Simulation summary

Calculations on H added to a regular Ge-Ge bond near the nitridated GeO2/Ge(001) interface (d_int = 1.1 Å (in Ge, from interface #2)) with r2SCAN (remark: one site in one model; the passivant doesn't stay bonded at the defect; not checked against measurements) yield a binding energy (positive if bound) relative to interstitial H 7.2 Å into the Ge (Fermi level at the VBM of Ge) of 1.36 eV and a binding energy (positive if bound) relative to interstitial H 7.2 Å into the Ge (Fermi level at mid-gap of Ge) of 1.36 eV.